DFT-r2SCAN predicts that fergusonite LuNbO<sub>4</sub> has an electron band mass of 1.80 mₑ.
mBJ predicts that Rb<sub>2</sub>PdH<sub>6</sub> (Fm-3m, no. 225) (biaxially strained by +1% in the (001) plane, cell otherwise fixed) (remark: doubtful) has an electron band mass of 1.11 mₑ.
DFT-HSE06 gives CaHfSiO<sub>5</sub> (C2/c, no. 15) an electron band mass of 0.52 mₑ.
DFT (LDA) predicts that Mg2TaN3 (C2/c) (-0.75% uniaxial strain along [010]) has an electron band mass of 0.58 mₑ.
SCAN gives Sr<sub>2</sub>AgO<sub>2</sub>I (R-3m, no. 166) (remark: doubtful) an electron band mass of 0.60 mₑ.
DFT-r2SCAN predicts that delafossite CuAlO<sub>2</sub> (R-3m, no. 166) (+2% uniaxial deformation along [0001], cell otherwise fixed) has an electron band mass of 0.68 mₑ.
DFT-r2SCAN predicts that Ag<sub>2</sub>SiSe<sub>3</sub> (Cmc2<sub>1</sub>, no. 36) has an electron band mass of 0.15 mₑ.
MS1 gives NaCl<sub>3</sub> (R-3m, no. 166) (+1% uniaxial deformation along [1-100], cell otherwise fixed) an electron band mass of 0.77 mₑ.